In experiments on InI (Cmcm), the formation enthalpy is -116.3 kJ/mol, or -0.6027 eV/atom (298 K). indium(I) iodide in Cmcm, No. 63 was studied in RPBE (remark: it relaxed far from the starting structure), where its heat of formation equals -0.52 eV atom⁻¹.
Co3V in P6_3/mmc, No. 194 was studied in optB86b-vdW, where its heat of formation equals -0.21 eV atom⁻¹.